Simulation summary

[r²SCAN+rVV10] HexSH adsorbed on α-cristobalite SiO2(101) with 4.9 single silanols per nm², coverage 0.61 per nm², intact: closest H···S hydrogen-bonding contact, surface O-H as donor = 2.22 Å, largest S-C bond length change, adsorbed minus free molecule = 0.010 Å